Calculated properties

formula & system & method & remark & harmonic wavenumber [cm-1] \\
\hline
α-cristobalite SiO2(101) with 2.4 trimethylsilyl-capped oxygen atoms and 2.4 OH groups per nm² & band of the umbrella of CH3 bonded to Si (the lower in wavenumber of 2 such; one mode per cell) at the reacting site after the step O-H* + HfCl4 → O-HfCl3* + HCl, A_cell = 1.6 nm² & rev-vdW-DF2 & such values missed their lab check in r2SCAN+rVV10; one of several forms of this termination; the product may have lower forms & 1196 \\